Calculated properties

We ran PET-OMAD-S+D3(BJ) (machine-learned potential) on orthorhombic K4P2Zn (C222_1) (+4.5% biaxial strain in the (001) plane) and found that its ΔE vs. the undeformed cell is 15.51 meV/atom and its direction-averaged in-plane stress σip (positive for tension) is 1.807 GPa.
We ran PET-MAD-S 1.6 (machine-learned potential) on orthorhombic ordered PtGe0.5Si0.5 (Pmn2_1) (+1.5% biaxial strain in the (010) plane) and found that its ΔE vs. the undeformed cell is 4.048 meV/atom and its direction-averaged in-plane stress σip (positive for tension) is 2.579 GPa.
When a two-dimensional crystal of NbOS (-1.2% biaxial strain in its plane) is calculated with PET-OMat-S (machine-learned potential), the ΔE vs. the undeformed cell is 4.361 meV/atom and the avg. in-plane σ2D (tension > 0) is -2.062 N/m.
When MgZn2O3 (Cm) (-1.5% biaxial strain in the (001) plane) is calculated with DFT (LDA), the ΔE vs. the undeformed cell is 3.332 meV/atom and the direction-averaged in-plane stress σip (positive for tension) is -2.775 GPa.
We ran DFT (LDA) on tetragonal TaO2F (tantalum dioxyfluoride) (P4_2/mmc) (-0.8% biaxial strain in the (100) plane) and found that its ΔE vs. the undeformed cell is 3.753 meV/atom and its direction-averaged in-plane stress σip (positive for tension) is -5.289 GPa.
When tetragonal Mo4Si10V (I4/mmm) (+1.6% uniaxial strain along [001]) is calculated with PET-OMAD-S (machine-learned potential), the ΔE vs. the undeformed cell is 4.297 meV/atom and the applied uniaxial stress (σ > 0 for tension) is 6.410 GPa.
When tetragonal ordered HgSe0.8Te0.2 (I-4m2) (-3% uniaxial strain along [001], other dimensions held) is calculated with DFT (r2SCAN), the ΔE vs. the undeformed cell is 5.070 meV/atom and the applied uniaxial stress (σ > 0 for tension) is -1.737 GPa.
We ran MACE-MPA-0 (machine-learned potential) on AgCu2Sb (P3m1) (+0.75% uniaxial strain along [11-20]) and found that its ΔE vs. the undeformed cell is 0.089 meV/atom and its applied uniaxial stress (σ > 0 for tension) is 0.226 GPa.
When monoclinic ordered Ga0.25Al0.75As (Cm) (+3% shear strain between [001] and [010]) is calculated with PET-MAD-S 1.6 (machine-learned potential), the ΔE vs. the undeformed cell is 2.450 meV/atom and the stress in shear is 1.186 GPa.
When Al2PAs (P3m1) (+1% biaxial strain in the (0001) plane) is calculated with DFT (PBE), the ΔE vs. the undeformed cell is 2.244 meV/atom and the direction-averaged in-plane stress σip (positive for tension) is 1.645 GPa.
When orthorhombic SiC (silicon carbide) (Imm2) (-1.5% biaxial strain in the (001) plane) is calculated with PET-OMat-S (machine-learned potential), the ΔE vs. the undeformed cell is 6.200 meV/atom and the direction-averaged in-plane stress σip (positive for tension) is -6.005 GPa.
When monoclinic AsIn3PSb (Cm) (+3% uniaxial strain along [100]) is calculated with SevenNet-0 (machine-learned potential), the ΔE vs. the undeformed cell is 3.867 meV/atom and the applied uniaxial stress (σ > 0 for tension) is 1.356 GPa.
We ran revPBE on rock-salt TaC (Fm-3m) (+3% uniaxial strain along [001]) (remark: doubtful) and found that its ΔE vs. the undeformed cell is 20.47 meV/atom.
We ran PET-OMat-S (machine-learned potential) on HfTi4C2N3 (R3m) (+0.5% biaxial strain in the (0001) plane) and found that its ΔE vs. the undeformed cell is 0.819 meV/atom and its direction-averaged in-plane stress σip (positive for tension) is 2.534 GPa.
We ran DFT (PBEsol) on monoclinic ordered Ge0.75Si0.25O2 (P2/m) (+2.4% biaxial strain in the (010) plane, other dimensions held) (remark: doubtful) and found that its ΔE vs. the undeformed cell is 14.71 meV/atom.
We ran DFT (PBEsol) on monoclinic O6Si2Sn (C2) (+3% uniaxial strain along [100], other dimensions held) and found that its ΔE vs. the undeformed cell is 2.007 meV/atom and its applied uniaxial stress (σ > 0 for tension) is 1.551 GPa.